First-principles data

According to PET-MAD-S 1.6 (machine-learned potential), Sc2Se3 [R-3c] has a Voigt–Reuss–Hill shear modulus of 34.27 GPa, an E_Hill of 88.36 GPa, a single-crystal elastic constant C11 of 109.7 GPa, a single-crystal elastic constant C12 of 47.87 GPa, a single-crystal elastic constant C13 of 49.60 GPa and a single-crystal elastic constant C33 of 115.7 GPa.